DFT results

Randomly placed V atoms on W sites in W (Im-3m) (25.0 per 100 lattice sites) was studied in PBEsol, where its density ρ equals 16.8 g/cm3 and its volume dilatation referred to a perfect lattice of as many sites (uncertain by no less than 0.5 percentage points) equals -4.0 %. Cleavage on the (10-10) plane of IrAl3 (P63/mmc) (Na3As-type structure, a cut that shares one atomic plane's atoms between the two sides, with Al outermost on both sides) was studied in r2SCAN (remark: this cut was chosen for its relaxed work, and a flat one may break fewer bonds), where its broken-bond density equals 48.5 per nm². Within r2SCAN+rVV10, the band of the antisymmetric deformation of GeH3 bonded to Ge (4 modes per cell) at the reacting site after the step Ge2H6(g) → GeH3* + GeH3* (at the two atoms of one dimer (bare Ge and bare Ge)) on otherwise H-covered Si(001)-2×1 (2.4 nm² cell) (remark: not checked against measurements; the product may have lower forms) is found to have an IR intensity per cell with the field normal to the surface of 5.5 km/mol. Within HISS, V_N-S_N in gallium nitride (net spin 1 μB at charge +1 and 0 μB at charge 0) (remark: such values missed their lab check) is found to have a vertical PL energy, conduction band electron captured by the defect at q = +1 of 0.28 eV, a vertical absorption energy for exciting an electron from the defect at charge 0 to the conduction band of 1.90 eV, a vertical emission energy for radiative capture of a hole by the defect in charge state 0 of 2.16 eV and a vertical photoionization energy for hole emission from charge state +1 of 3.77 eV. Within rev-vdW-DF2, Nb on W's site beside P on S's site in free-standing monolayer 2H-WS2 is found to have a ground-state charge for electron chemical potential at midgap of -1 e. Within r2SCAN+rVV10//rev-vdW-DF2, dissociation of adsorbed SiH3CH3 into adsorbed CH3 and SiH3 on the Si-terminated (112) surface of tetragonal MoSi2 carrying 12.1 O atoms per nm² (1.24 nm² cell) (remark: the same calculation in rev-vdW-DF2 missed its lab check on clean surfaces' barriers; the layer has a lower arrangement that the search missed; the surface itself rearranges; may include a further rebuilding of the surface; only an estimate, as no saddle converged; it binds differently on the clean surface) is found to have a TS energy shift, covered minus clean surface, gas-referenced of -0.50 eV. The point defect Ag_Hf in ordered Hf0.5Zr0.5O2 (Pc, #7) (net spin 2 μB at charge +1 and 1 μB at charge 0, in a metastable form at charge 0) was studied in HISS (remark: the same atoms are lower as another defect; the host itself traps this carrier about as well; this method missed its lab check), where its (+1/0) level relative to the valence band maximum equals 1.08 eV and its (+1/0) level's depth below the conduction band minimum equals 5.41 eV. Within r2SCAN+rVV10, the band of the torsion of OH bonded to Hf (mixed with the Hf-O stretch of OH bonded to Hf; one mode per cell) at the reacting site before the step O-H* + GaEt3 → O-GaEt2* + C2H6 on (-111) facet of monoclinic HfO2 hydroxylated to 2.3 terminal and 2.3 bridging OH sites per nm² (1.3 nm² cell) is found to have a proportion of the band due to the named motion of 62 %. Within optB88-vdW//rev-vdW-DF2, the deposition of solid Mo from one MoOCl4(g) and 2 Al(CH3)3(g), releasing 2 Al(CH3)Cl2(g), CO(g) and 3 CH4(g) (remark: this method missed its lab check, putting depositions too far uphill) is found to have a ZPE-uncorrected reaction energy (electronic energies only) of -3.42 eV, a free energy of reaction, ΔG_r, at 200 °C and a partial pressure of 1 bar for each gas of -5.10 eV, a free energy of reaction, ΔG_r, at 300 °C and a partial pressure of 1 bar for each gas of -5.44 eV and a free energy of reaction, ΔG_r, at 400 °C and a partial pressure of 1 bar for each gas of -5.77 eV. the gas-phase reaction Si(OCH3)2(OH)2 + H2O → Si(OCH3)(OH)3 + CH3OH was studied in transition-state theory with Eckart tunneling on PW6B95-D3(BJ)//ωB97X-D3(BJ) (remark: the same calculation in ωB97M-V missed its lab check on rates), where its log10 k_HPL at 100 °C (k in cm³/molecule/s) equals -26.2, its log10 k_HPL at 200 °C (k in cm³/molecule/s) equals -23.8, its log10 k_HPL at 300 °C (k in cm³/molecule/s) equals -22.2 and its log10 k_HPL at 400 °C (k in cm³/molecule/s) equals -21.1. Within ωB97M-V//ωB97X-D3(BJ), the gas-phase dissociation FeCpEt(CO)2⁻ → FeCpEt(CO)⁻ (rearranged) + CO (remark: not checked against measurements; the double hybrid and the other functionals disagree) is found to have a ΔE_diss(0 K) of 0.42 eV. Within r2SCAN with a full core hole, an O atom (neighbours Zn at 1.83 Å (which has 3 O), Zn at 1.90 Å (4 O), Zn at 1.98 Å (4 O); 2.98 Å from the defect) at an O vacancy (charge +2; the missing O was bonded to 4 Zn; nearest metals Zn at 1.9 Å, Zn at 2.1 Å, Zn at 2.4 Å, Zn at 3.0 Å and Zn at 3.3 Å) in a-Ga-Zn-O (cation ratio Ga:Zn = 1:2) (1 eV broadening, energy scale calibrated to ZnO's measured peak) (remark: such values missed their lab check; a learned potential made the glass) is found to have an O K-edge onset energy (σ = 0.25 Mb) of 531.18 eV, an E_centroid (O K-edge XAS, 528–548 eV) of 538.69 eV, an O K-edge XAS peak position (1st of 4 peaks) of 534.2 eV, an O K-edge absorption peak energy (2nd of 4 peaks) of 536.1 eV, an energy of the 3rd of 4 absorption maxima at the oxygen K edge of 542.0 eV and an O K-edge NEXAFS peak position (4th of 4) of 546.1 eV. Within rev-vdW-DF2, a 2-atom Ti cluster on 4H-SiC(0001), with one H on each top Si atom (lowest form found, including any reaction with the surface) (remark: the same calculation in r2SCAN+rVV10 missed its lab check; it reacts with the surface, and a lower structure may well be missing) is found to have a per-atom dissociation energy of the supported cluster into isolated adatoms of 1.18 eV. dissociation of adsorbed Si3H8 into SiH3SiHSiH3* and H* on Ni-terminated δ-Ni2Si(100) (lattice parameters b < a < c) bearing 5.7 Cl atoms per nm² (1.05 nm² cell) was studied in RPBE//rev-vdW-DF2 (remark: an adsorbed state may be short-lived; it may split as it lands), where its intrinsic activation energy of the surface step, from the adsorbed reactant equals 0.71 eV. the second transition state in the aqueous oxidation of the Ga-As bond of Ga(OH)2(H2O)-AsH2 (a cluster model of GaAs) by H2O2 (4 further explicit waters, etchant at 1 mol/L, multistep oxidation; at this point: 2 H transfers) was studied in B3LYP-D4/C-PCM, where its abs(ν_imag) equals 978 cm⁻¹. An O atom (bonded to 3 In and 1 Zn; 3.25 Å from the defect) at an O vacancy (charge 0; the missing O was bonded to 4 Zn; nearest metals Zn at 1.6 Å, Zn at 1.6 Å, Zn at 1.7 Å, Zn at 2.1 Å and Ga at 3.5 Å) in amorphous multicomponent oxide with In, Ga and Zn cations in a mole ratio of 5:1:6 was studied in r2SCAN (remark: not checked against measurements; a learned potential made the glass; with the core hole its sign may differ), where its initial-state chemical shift of the O 1s binding energy from its mean in the defect-free film equals -0.13 eV and its initial-state O 1s core-level binding energy shift relative to the same atom in the defect-free structure equals -0.28 eV. Within rev-vdW-DF2, an adatom of Al on free-standing monolayer GaTe (remark: the same atoms are lower as another defect; not checked against measurements) is found to have a binding energy of the free neutral atom to the sheet (positive if bound) of 1.33 eV. Within r2SCAN, O diffusion along the coincidence-site-lattice interface between Rh(111) and Al-terminated α-Al2O3(0001) (matched at 3:1 surface cells, rotated by 30°, Al2O3 strained by -2.2% and -2.2%) (remark: this method missed its lab check; an idealized interface; some host atoms leave their sites in the lowest form; the cell's two interfaces act on each other across the thin layer) is found to have a diffusion barrier of interstitial O along [-101] of 1.19 eV and a diffusion barrier of interstitial O along [1-21] of 1.19 eV. Within r2SCAN + T-matrix and Boltzmann transport, the point defect N_Te in zinc telluride (charge -1, no free-carrier scattering, 1e20 defects/cm³) (remark: this method missed its lab check on dopants that give free carriers; the defect's scattering is probably a little low) is found to have a lattice thermal conductivity at 300 K with defect scattering from force-constant changes only of 13.3 W m⁻¹ K⁻¹. The point defect La_Zr in zircon-type ZrSiO4 (charge +1, spin 1, about C1 symmetry, nucleus: Zr with 8 O at 2.05 to 2.31 Å, 2.11 Å from the atom with the most spin) was studied in r2SCAN on HSE06 geometries (remark: the defect's images may have set the spin's place), where its e²qQ/h (⁹¹Zr) equals -27.2 MHz and its integrated spin magnetization in the atom's Voronoi volume equals -0.012 electrons. Within rev-vdW-DF2 with HSE06 band edges, the point defect Si_i in ordered AlSb0.75As0.25 (P-43m, #215) (an ordered alloy, with the pure elements as reservoirs) (remark: a lower state may be missing; not checked against measurements) is found to have an energy of defect formation with the Fermi level at the gap centre of 2.20 eV and an energetically most favorable charge state, Fermi level halfway between VBM and CBM of 2 e. Within B3LYP-D4/C-PCM, the aqueous cleavage of the B-O bond of B(OH)F-OSi(OH)3 (a cluster model of borosilicate glass) by HF with H3PO4 (3 further explicit waters, etchant at 1 mol/L, its parts already together, associative path) (remark: this method missed its lab check; rough, as its top isn't a saddle) is found to have a rise in G at 25 °C evaluated between the same two points as the ωB97M-V barrier of 46.9 kJ/mol. Within harmonic transition-state theory on RPBE//rev-vdW-DF2, the reaction Ir(MeCp)(chd)* → Ir(cyclo[C(CH2)CHCHCHCH])(chd)* + H* on Ir(211) precovered with 7.7 CO per nm² (1.82 nm² cell, chd: 1,3-cyclohexadiene) (remark: an adsorbate's ring lies on the surface, and has nearly left its metal; may be too fast, as any rise to the separated fragments isn't counted; the reactant is unbound in this method, so this means little) is found to have a log₁₀ of the forward rate constant k_f (s⁻¹) at 200 °C of 6.6, a log₁₀ of the forward rate constant k_f (s⁻¹) at 300 °C of 7.7 and a log₁₀ of the forward rate constant k_f (s⁻¹) at 400 °C of 8.4. Ca-Ge co-doped wurtzite GaN with 4.17% Ca and 4.17% Ge on the cation sites (stress-free, one quasi-random Ga44Ca2Ge2N48 cell, uniform polarization reversal through the layered hexagonal structure) was studied in HSE06 on r2SCAN+rVV10 geometries (remark: not checked against measurements), where its ferroelectric switching energy barrier equals 467.1 meV per formula unit. Within transition-state theory with Eckart tunneling on ωB97M-V//ωB97X-D3(BJ), the gas-phase reaction SnHCl + H2 → SnH2 + HCl (remark: this method missed its lab check on rates) is found to have a log10 of the fraction of collisions leading to reaction at 100 °C (high-pressure limit) of -18.7, a log10 of the fraction of collisions leading to reaction at 200 °C (high-pressure limit) of -15.4, a log10 of the fraction of collisions leading to reaction at 300 °C (high-pressure limit) of -13.2 and a log10 of the fraction of collisions leading to reaction at 400 °C (high-pressure limit) of -11.7. Within r2SCAN with half a core hole, an O atom (neighbours Zn at 1.98 Å (which has 5 O), In at 2.14 Å (6 O), In at 2.22 Å (4 O), In at 2.35 Å (6 O); 3.53 Å from the defect) at an O vacancy (charge 0; the missing O was bonded to 1 In, 1 Ga and 1 Zn; nearest metals In at 1.8 Å, Ga at 2.0 Å, Zn at 2.2 Å, In at 3.3 Å and In at 3.5 Å) in amorphous multicomponent oxide with In, Ga and Zn cations in a mole ratio of 2:3:1 (1 eV broadening, energy scale calibrated to ZnO's measured peak) (remark: such values missed their lab check; a learned potential made the glass; includes a lasting rearrangement of the glass) is found to have an O K-edge onset energy (σ = 0.25 Mb) of 531.37 eV, an E_centroid (O K-edge XAS, 528–548 eV) of 538.37 eV, an O K-edge XAS peak position (1st of 3 peaks) of 534.4 eV, an O K-edge absorption peak energy (2nd of 3 peaks) of 538.7 eV and an energy of the 3rd of 3 absorption maxima at the oxygen K edge of 544.7 eV. C_Sb at the (111) intrinsic stacking fault in aluminum antimonide (F-43m, #216) (charge -1) was studied in HSE06 on r2SCAN geometries (VASP) (remark: not checked against measurements; uncertain by about 0.005 eV from the potential step across the fault), where its dopant segregation energy at the site closest to the fault plane, taken from the side of the polar fault with the lower dopant energy, negative values meaning segregation is favored equals 0.032 eV and its dopant segregation energy at the most favorable site near the fault, taken from the side of the polar fault with the lower dopant energy, negative values meaning segregation is favored equals 0.010 eV. A C atom (in C2H6N; bonded to 3 H and N; one of 2 alike) of reacted ZrCp(NMe2)3 (split into C9H17FN2Zr (with F from the slab, with no bond to the surface) and C2H6N (on Si)) on low-cristobalite SiO2(101) with surface fluorine at an areal density of 4.9 nm⁻² (coverage 0.61 per nm²) was studied in r2SCAN ΔSCF on r2SCAN+rVV10 geometries (remark: not checked against measurements; other products may be lower), where its ΔBE(C 1s) relative to C bound to 3 H and N in CpZr(NMe2)3 vapor equals 0.43 eV, its initial-state part of the C 1s shift (relative to C bonded to 3 H and N in gaseous ZrCp(NMe2)3) equals 0.96 eV and its screening contribution to the C 1s CLS vs. C bonded to 3 H and N in gas-phase cyclopentadienyl tris(dimethylamido)zirconium equals -0.53 eV. interstitial H near the interface of amorphous SiO2 on β-Ga2O3(010) (1.6 Å into the amorphous SiO2 from interface 2, bonded to 1 O at charge +1, bonded to 1 Ga at charge -1) was studied in HSE06 (remark: one site in one model; includes a wider rearrangement of the stack; its depth differs with its charge; this method missed its lab check), where its ε(+1/-1) above the β-Ga2O3 valence band maximum equals 3.39 eV, its transition level below conduction band of β-Ga2O3 (+1/-1) equals 0.80 eV, its (+1/-1) charge transition level above the a-SiO2 VBM equals 3.19 eV and its thermodynamic transition level (+1/-1), energy below the conduction band minimum of amorphous SiO2 equals 4.28 eV. Within r2SCAN, I diffusing interstitially in Al1 N2 Ti1 (I41/amd, #141) (at rest I takes a site of N and pushes that atom out, at the highest saddle for diffusion in three dimensions, I next to 4 N and 2 Al and 2 Ti, host Al displaced off the lattice sites) (remark: rough, from a coarse k-mesh) is found to have a defect relaxation volume of 38.6 Å³. Within rev-vdW-DF2, dissociation of adsorbed NbI5 into NbI4* and I* on Si-terminated NbSi2(10-12) bearing 6.5 CH3 per nm² (1.53 nm² cell) (remark: this method missed its lab check on clean surfaces' barriers; the surface itself rearranges; includes a transfer of charge that depends on the cell, and is probably overstated; the barrier may be far too high, as the path may not begin at the reactant's lowest pose; the layer rearranges into a higher form than its reference, and a lower one may exist; may include a further rebuilding of the surface) is found to have an intrinsic activation energy of the surface step, from the adsorbed reactant of 1.97 eV. Within r2SCAN, one added atom of cadmium in hafnium carbide (Fm-3m, #225) (having taken the site of one C, which it pushed off) is found to have a Bader charge on Cd of -0.41 e, a local magnetic moment on Cd of 0 Bohr magnetons, a defect relaxation volume of 23.8 Å³, a closest Cd-C contact of 2.26 Å and a closest Cd-Hf contact of 2.56 Å.